First-principles data

Calculations on near-interface Al_Si in SiO2/4H-SiC (polar faces) (5.9 Å into the 4H-SiC from interface 1, the Si face, (0001), of 4H-SiC against SiO2, at a site bonded to 4 C) with r²SCAN (remark: one site in one model; shallow levels aren't counted) yield a thermodynamically stable charge state with E_F at the 4H-SiC valence band maximum of 0.00 e and a stable charge state for E_F at the 4H-SiC conduction band minimum of -1 e.